{"compound": "single Co adatom at a type-A step edge (square microfacet) of Ag(111)", "method": "r2SCAN+rVV10", "adatom energy at the step bottom relative to the terrace [eV]": -0.717}
{"compound": "a Si vacancy near the interface of SiO2 on relaxed Si0.75Ge0.25(001)", "system": "3.8 Å into the Si0.75Ge0.25 from interface 1, at a site bonded to 1 Ge + 3 Si", "method": "HSE06 hybrid DFT", "remark": "one site in one model; the defect moves or rebonds away from this site; this method missed its lab check", "isotropic 29Si hyperfine parameter at the most spin-polarized atom in charge state -1 [MHz]": -564.7}
{"compound": "one B atom on free-standing monolayer h-BN with a 21.8° tilt boundary of pentagons and heptagons, with B-B bonds", "system": "the relaxed defect's two sides differ, and one is called the upper", "method": "RPBE-D3(0) on r2SCAN+rVV10 geometries", "remark": "r2SCAN+rVV10 missed the one such barrier measured; bonds of the sheet break open; the top is no saddle, but the path's highest minimum; only between two bound sites, not for getting free; leaving the opening costs more; changing places with one of the sheet's atoms may be far easier; partly strain, at r2SCAN+rVV10's lattice constant", "top-to-bottom penetration barrier from the landing site [eV]": 0.79, "translocation barrier from the lower-side landing site [eV]": 0.00}
{"compound": "HfO2", "space_group": "Pca21", "system": "F on O's site next to N on O's site, charge -1, spin 1/2, on the O site with 3 Hf at a mean 2.10 Å and the O site with 4 Hf at a mean 2.18 Å, about C1 symmetry, nucleus: Hf with 7 O at 2.06 to 2.25 Å, 3.15 Å from the atom with the most spin", "method": "HSE06 hybrid DFT", "remark": "this charge is never the stable one; the electron may be partly the host's own", "Voronoi atomic spin population ρ [electrons]": 0.227, "atomic s spin population ρs (PAW sphere) [electrons]": 0.001, "site-projected net spin of p character (PAW sphere) [electrons]": 0.004, "d-projected spin magnetization within the atom's PAW sphere [electrons]": 0.183}
{"compound": "amorphous In2O3", "system": "O atom (of a hydroxyl; neighbours In at 2.19 Å (which has 6 O), In at 2.32 Å (6 O), In at 2.43 Å (7 O); H at 0.976 Å; 0.98 Å from the defect) at interstitial H (charge +1; as a hydroxyl; nearest metals In at 2.4 Å, In at 2.7 Å, In at 2.7 Å, In at 2.8 Å and In at 2.8 Å)", "method": "HSE06 on r2SCAN geometries", "remark": "such values missed their lab check; a learned potential made the glass", "¹⁷O quadrupole coupling C_Q (eQV_zz/h) [MHz]": -5.27, "quadrupolar asymmetry parameter ηQ": 0.69}
{"compound": "GaAs", "system": "migration of the sulfur interstitial, path: the lowest for long-range travel, charge 0", "method": "HSE06 hybrid DFT", "diffusion energy barrier [eV]": 0.84}
{"compound": "the reaction MoOCl4(g) + Si3H8(g) → MoSi2(s) + SiCl4(g) + 3 H2(g) + H2O(g)", "method": "ωB97M-V with measured sublimation enthalpies and rev-vdW-DF2's formation energy of the solid", "remark": "this method missed its lab check", "reaction enthalpy at 298 K [eV]": -6.52}
{"compound": "COOH* → CO2* + H* on η2-CuAl(001) (Al/Cu-terminated, axis convention b < c < a)", "method": "harmonic transition-state theory on RPBE//rev-vdW-DF2", "200 °C forward rate constant, log10(k/s⁻¹)": 1.6, "300 °C forward rate constant, log10(k/s⁻¹)": 3.5, "400 °C forward rate constant, log10(k/s⁻¹)": 4.9, "log10 of the site-normalized backward rate constant in s⁻¹ at unit coverages, 300 °C": 0.0}
{"compound": "a 3-atom Mn cluster on monolayer MoSe2", "system": "unreacted with the surface", "method": "DFT (PBEsol)", "remark": "the same calculation in r2SCAN+rVV10 missed its lab check; rests on an intact structure that is metastable against reacting with the surface", "E_upright/heaped − E_flat [eV]": -0.30}
{"compound": "O/W(110) (2×1), 0.5 ML in threefold hollow sites", "system": "band of the W-O stretch of O bonded to Hf and three W (the 3rd highest in wavenumber of 3 such; one mode per cell) at the reacting site after the step HfCl4 → HfCl3* + Cl*, 1.1 nm² cell", "method": "DFT (PBEsol)", "remark": "the product may have lower forms", "average interatomic distance in the bonds that stretch [Å]": 2.261}
{"compound": "amorphous InGaZnO4 with 6.9 OH per nm²", "system": "band of the antisymmetric C-H stretch of CH3 bonded to Sn (6 modes per cell) at the reacting site before the step O-SnMe3* + H2O → O-SnMe2(OH)* + CH4 (earlier: SnMe4 binds at O-H and loses Me as CH4), 1.2 nm² cell", "method": "DFT (PBEsol)", "remark": "not checked against measurements; one small patch, and a learned potential made the glass", "IR band intensity per simulation cell (electric field along the surface normal) [km/mol]": 2.5}
{"compound": "clean Ru(0001)", "system": "ordered monolayer of the alkyne C12H5F17 (R-C≡CH → RCC* + ½ H2, R = 1H,1H,2H,2H-perfluorodecyl), 2.27 molecules per nm², 1 per cell", "method": "rev-vdW-DF2", "remark": "this kind of calculation missed its lab check; such changes were mostly too negative", "work function shift ΔΦ on coating [eV]": 0.22}
{"compound": "the aqueous cleavage of the B-N bond of B(NH2)2-NHB(NH2)2 (a cluster model of boron nitride) by water", "system": "3 further explicit waters, in pure water, associative path", "method": "LC-ωPBE-D3(BJ)/SMD//B3LYP-D4", "remark": "this method missed its lab check", "reactant-complex free energy at 25 °C, referenced to the free reactants [kJ mol⁻¹]": 15.9, "Gibbs free energy of the first transition state (B-O bond formation) relative to the separated reactants at 25 °C [kJ mol⁻¹]": 95.9, "ΔG of the first intermediate (adduct) vs. separated reactants at 25 °C [kJ mol⁻¹]": 12.3, "relative Gibbs energy of the adduct INT2 (25 °C, separated reactants as zero) [kJ mol⁻¹]": 39.0, "ΔG(separated reactants → adduct IM3) at 25 °C [kJ mol⁻¹]": 30.9, "ΔG(isolated reactants → B–N cleavage TS4) at 25 °C [kJ mol⁻¹]": 36.7}
{"compound": "AlAs", "system": "tellurium–vacancy complex (TeAs–VAl), charge -2, atom: As with 3 Al at 2.40 to 2.41 Å, 2.3 Å from the defect", "method": "PBEsol ΔSCF on r2SCAN geometries", "remark": "such values missed their lab check; one k-point can split like atoms by about 0.3 eV", "change in arsenic 3d binding energy from its perfect-crystal value [eV]": -1.35}
{"compound": "a-GeSe", "system": "one H2O molecule", "method": "transition-state theory on r2SCAN on r2SCAN+rVV10 geometries", "remark": "not checked against measurements; a learned potential made the glass; may hold only below about 10^4 Pa; uncertain by an order of magnitude or more; a real film may be far more permeable; in some cells a lower path may be missing, or what the saddle joins is unconfirmed, or the barrier is only a lower bound for its path", "log10 of the permeation coefficient in mol/(m·s·Pa) (low-pressure limit, 25 °C, median of 5 cells)": -30.0}
{"compound": "clean C54 TiSi2(001) surface", "system": "surface Ti atom (bonded to 8 Si, and to F of the adsorbate; level with the adsorbate-free surface's top heavy atom) beside intact adsorbed CH3F, coverage 0.64 per nm²", "method": "RPBE ΔSCF on r2SCAN+rVV10 geometries", "remark": "its lab check passed, but had no case like this; the thin slab distorts; the surface is metastable, as it has a lower form; its calibration, in a metal, may not carry over", "Ti 2p3/2 BE (vs. EF, one-point calibration to experiment) [eV]": 453.97}
{"compound": "an adlayer of CH3O on Co/Si-terminated CoSi2(110)", "system": "1.21 nm² cell", "method": "rev-vdW-DF2", "remark": "not checked against measurements; the surface itself rearranges; at best metastable in rev-vdW-DF2; lies above a mixture of thinner and denser layers in rev-vdW-DF2; may be far too high, as forms that rebuild the surface were set aside", "E_f/adsorbate (mean) at 12.4 per nm², gas references CH4, H2O and H2 [eV]": 0.98}
{"compound": "diamond (C)", "system": "tungsten at a substitutional site (WC), charge 0, spin 1, about Td symmetry, nucleus: C with 4 C at 1.52 to 1.55 Å, 3.94 Å from the atom with the most spin, mean of 12 alike", "method": "r2SCAN on HSE06 geometries", "remark": "in a test radical the isotropic part was over 25% off the all-electron value", "carbon-13 contact hyperfine coupling [MHz]": 1.73, "¹³C anisotropic hyperfine parameter b (A∥ = a + 2b) [MHz]": 0.48}
{"compound": "a-Ga-Zn-O (cation ratio Ga:Zn = 5:1)", "system": "Zn atom (bonded to 4 O; 3.70 Å from the defect) at interstitial H (charge -1; as a hydroxyl; nearest metals Ga at 2.3 Å, Ga at 2.6 Å, Ga at 2.7 Å, Zn at 3.0 Å and Ga at 3.2 Å)", "method": "r2SCAN meta-GGA", "remark": "not checked against measurements; a learned potential made the glass; metals trap two of the electrons; includes a lasting rearrangement of the glass; without the cell's charged background, about 0.2 eV higher per unit of positive charge; with the core hole its sign may differ", "ΔEB(Zn 1s, initial state) with respect to the pristine-film Zn average [eV]": 0.37, "Zn 1s binding energy shift in the initial-state approximation, relative to the same atom without the defect [eV]": -0.12}
{"compound": "Hf-O bond-breaking reaction in wet etching of Hf silicate by aqueous H3PO4 (cluster model Hf(OSiH3)2(OH)-OSiH3)", "system": "3 further explicit waters, etchant at 1 mol/L, a path on which the metal first binds the new group", "method": "B3LYP-D4/C-PCM", "remark": "this method missed its lab check; the metal has fewer neighbors than in many solids, so may react far more easily than its film; the metal may hold too few waters; ωB97M-V's barriers on metals are below measured ones; forms with a further bridge, which can be much lower, were left out", "increase in Gibbs energy at 25 °C across the pair of points setting the barrier in ωB97M-V [kJ mol⁻¹]": 62.4}
{"compound": "AlN", "system": "iridium dopant on an aluminum site (IrAl), net spin 1 μB at charge -3 and 0 μB at charge -4", "method": "HSE06 hybrid DFT", "remark": "an unsure charge correction", "configuration-coordinate difference ΔQ between the q = -3 and q = -4 equilibrium geometries [amu^½ Å]": 4.69, "largest atom displacement on changing charge state, -3/-4 [Å]": 0.29}
{"compound": "amorphous In-Zn oxide (In:Zn = 1:2)", "system": "H atom (neighbours Zn at 1.65 Å (which has 4 O), Zn at 1.81 Å (4 O); nearest O at 2.42 and 2.65 Å) at interstitial H (charge -1; as H on metal; nearest metals Zn at 1.7 Å, Zn at 1.8 Å, In at 2.9 Å, Zn at 3.0 Å and Zn at 3.2 Å)", "method": "r2SCAN meta-GGA", "remark": "such values missed their lab check, which had only other elements; a learned potential made the glass; usually not the lowest form at this charge", "electric quadrupole coupling constant C_Q of the ²H nucleus [MHz]": 0.052, "quadrupolar asymmetry parameter ηQ": 0.38}
{"compound": "otherwise bare TiC(100) slab with adsorbed methanol", "system": "coverage 0.82 per nm², intact", "method": "r2SCAN+rVV10", "remark": "this method missed its lab check", "adsorption energy, negative when adsorption is favourable [eV]": -0.84}
{"compound": "N vacancy close to the Si(001)/Si3N4 interface", "system": "0.5 Å into the Si from interface 2, total charge +1, reaction: among the atoms of the N vacancy + H2, a step that breaks Si-Si and H-H and forms Si-H, Si-H and Si-H", "method": "r2SCAN meta-GGA", "remark": "one path at one site in one model; a more direct path may be much lower; only H's modes are counted, with one too many at the saddle; not checked against measurements", "ΔZPE of the forward barrier for H [eV]": -0.067, "ΔE_ZPE‡ (forward, D) [eV]": -0.048, "zero-point vibrational energy correction to the reverse activation barrier, ordinary hydrogen (¹H) [eV]": -0.025, "ΔZPE of the reverse barrier with deuterium [eV]": -0.018, "zero-point energy contribution to ΔE of reaction, with hydrogen [eV]": -0.042, "ZPE(final state) − ZPE(initial state), D isotope [eV]": -0.030}
{"compound": "oxidation of the Si-Si bond in the silicon cluster model SiH(OH)2-SiH3 by H2SO5 in aqueous solution", "system": "3 further explicit waters, etchant at 1 mol/L, its parts already together, one-step oxidation", "method": "B3LYP-D4/C-PCM", "remark": "this method missed its lab check", "increase in Gibbs energy at 25 °C across the pair of points setting the barrier in ωB97M-V [kJ mol⁻¹]": 76.9}
{"compound": "fluorine-terminated m-HfO2(-111) with a F surface density of 18.3 nm⁻²", "system": "reaction Hf(acac)4* → Hf vacancy + Hf(acac)4(g) at a top Hf atom (originally bonded to 6 F; already out on the surface, 6.3 Å from its lattice site), in a rebuilt form of the surface, 1.31 nm² cell", "method": "rev-vdW-DF2//r2SCAN+rVV10", "remark": "not checked against measurements; a state may be metastable; crowded by its periodic images; the surface has many rebuilt forms, and lower ones may exist; the surface is metastable, as it has a lower form", "etch product desorption energy [eV]": 2.90}
{"compound": "reaction Mo((CH3)3CN)2(N(CH3)2)2* → Mo((CH3)3CN)(N(CH3)2)2* + (CH3)3CN* on Mo(110) precovered with 14.3 Zn per nm²", "system": "1.75 nm² cell", "method": "r2SCAN+rVV10//rev-vdW-DF2", "remark": "the same calculation in rev-vdW-DF2 missed its lab check on clean surfaces' barriers; it binds differently on the clean surface", "change in transition-state energy from the clean surface, with both energies relative to the gas [eV]": 4.84}
{"compound": "interstitially incorporated Mo in amorphous GeS2", "system": "charge +1, Fermi level at mid-gap, mean over cells' lowest sites", "method": "r2SCAN+rVV10 on r2SCAN geometries", "remark": "not checked against measurements; a learned potential made the glass; the guest binds to a flaw of the glass in some cells", "incorporation energy with respect to bulk Mo [eV]": 0.09, "solution energy relative to a free molybdenum atom [eV]": -5.89}
{"compound": "NbN", "space_group": "P-6m2", "system": "F migration by the interstitial mechanism, in the fastest direction, along [001], under 1 bar of F2, as if the solution stayed dilute and no compound formed", "method": "r2SCAN + harmonic transition-state theory", "remark": "not checked against measurements", "base-10 logarithm of the permeability in atoms per meter per second at 100 °C": -30.3, "base-10 logarithm of the permeability in atoms per meter per second at 400 °C": -8.9, "base-10 logarithm of the permeability in atoms per meter per second at 800 °C": 1.1}
{"compound": "aq. H2O2 oxidation of GeH2(OH)-SnH3 (Ge-Sn bond, GeSn cluster model)", "system": "3 further explicit waters, etchant at 1 mol/L, multistep oxidation", "method": "r2SCAN-D4/SMD//B3LYP-D4", "remark": "this method missed its lab check", "effective activation Gibbs energy at 25 °C (maximum rise above the lowest preceding minimum, reactants included) [kJ mol⁻¹]": 93.7, "decadic logarithm of the Eyring–Polanyi rate per bond in s⁻¹ at 25 °C with etchant at 1 mol dm⁻³": -3.6}
{"compound": "SiH2Cl2(ads) → SiHCl2(ads) + H(ads) on Si-terminated PtSi(011), axes b < a < c, at an F precoverage of 5.1 nm⁻²", "system": "1.58 nm² cell", "method": "rev-vdW-DF2", "remark": "this method missed its lab check on clean surfaces' barriers", "activation energy (Ea) relative to the adsorbed reactant state [eV]": 0.48, "ETS − E(separately adsorbed products) [eV]": 0.51}
{"compound": "gaseous IrCp(cod)", "system": "name: (1,5-cyclooctadiene)(cyclopentadienyl)iridium", "method": "binary-encounter-Bethe (BEB) theory on G0W0 levels//ωB97X-D3(BJ)", "remark": "not checked against measurements", "total electron-impact ionization cross section Q_ion(50 eV) [Å²]": 41.7, "total electron-impact ionization cross section Q_ion(70 eV) [Å²]": 43.2, "total electron-impact ionization cross section Q_ion(100 eV) [Å²]": 41.5, "total electron-impact ionization cross section Q_ion(200 eV) [Å²]": 32.4, "total electron-impact ionization cross section Q_ion(500 eV) [Å²]": 18.8, "total electron-impact ionization cross section Q_ion(1000 eV) [Å²]": 11.3}